Simulation summary

| crystal | case | theory | remark | lowest of the three local vibrational mode (LVM) frequencies of Br in the frozen host [cm-1] | Br vibrational frequency (host atoms fixed, middle of three modes) [cm-1] | highest of the three normal-mode frequencies of bromine in a rigid host [cm-1] |
|---|---|---|---|---|---|---|
| excess bromine atom in a-Ti37Al27C36 | in one cell, at the highest saddle of the easiest endless path, with nearby atoms Ti 2.43, Al 2.45, Al 2.52, Ti 2.77 Å away | r²SCAN | a learned potential made the glass; no mode is imaginary here, as the unstable one also moves the host | 122 | 143 | 231 |